formula  symmetry  system  method  remark  result
Ti2WGe2  P4/mbm  -  r2SCAN meta-GGA  -  density of states within about 0.4 eV of the Fermi level 0.408 states/eV per atom
La2CoGe2  C2/m  -  GGA-PBEsol  -  density of states within about 0.4 eV of the Fermi level 0.832 states/eV per atom
cubic Mg<sub>3</sub>ZrIr<sub>4</sub>  #229  neutral zirconium vacancy, 32-atom cell  HSE06 hybrid DFT  doubtful: the average over energy may be far from the value at the Fermi level itself, and can even change the other way  density of states within about 0.4 eV of the Fermi level 0.327 states/eV per atom
trigonal Ti<sub>2</sub>CN  #156  neutral nitrogen vacancy (site 3 of 3), 48-atom cell  HSE06 hybrid DFT  -  density of states within about 0.4 eV of the Fermi level 0.237 states/eV per atom
PtSeTe  C2/m  S substituting for Se (site 2 of 2), 1 in 12  rVV10  -  density of states within about 0.4 eV of the Fermi level 0.369 states/eV per atom
rhombohedral Fe<sub>7</sub>Ni  #166  -  r2SCAN meta-GGA  -  density of states within about 0.4 eV of the Fermi level 0.547 states/eV per atom; spin polarisation near the Fermi level -46.87 %; largest spin moment on one atom 2.819 μB
MgCu2SbS4  I-42m  -  r2SCAN+SOC  -  density of states within about 0.4 eV of the Fermi level 0.311 states/eV per atom
rhombohedral PtPd<sub>3</sub>In<sub>4</sub>  #146  -  r2SCAN+rVV10  -  density of states within about 0.4 eV of the Fermi level 0.283 states/eV per atom